Calculated properties

the Boltzmann equation for a metal (r²SCAN, scaled by Ziman's formula, with PBEsol's spin-orbit correction) predicts that Re2VTa2 (P4/mmm, no. 123) has a phonon-limited resistivity at 77 K by Ziman's formula in r2SCAN, with any correction for spin-orbit coupling of 0.68 μΩ cm.
the Boltzmann equation for a metal (r²SCAN, scaled by Ziman's formula, with PBEsol's spin-orbit correction) predicts that Al2CdMgAc (I-4m2, no. 119) (spin-orbit: if heavy) has a phonon-limited resistivity at 77 K by Ziman's formula in r2SCAN, with any correction for spin-orbit coupling of 2.60 μΩ cm.
the Boltzmann equation for a metal (r²SCAN, scaled by Ziman's formula, with PBEsol's spin-orbit correction) predicts that Pd3Te4 (R-3m) (spin-orbit: if heavy) has a phonon-limited resistivity at 77 K by Ziman's formula in r2SCAN, with any correction for spin-orbit coupling of 5.09 μΩ cm.
the Boltzmann equation for a metal (r²SCAN, scaled by Ziman's formula, with PBEsol's spin-orbit correction) predicts that Al3MgAc (I-4m2, no. 119) (spin-orbit: if heavy) has a phonon-limited resistivity at 77 K by Ziman's formula in r2SCAN, with any correction for spin-orbit coupling of 4.29 μΩ cm.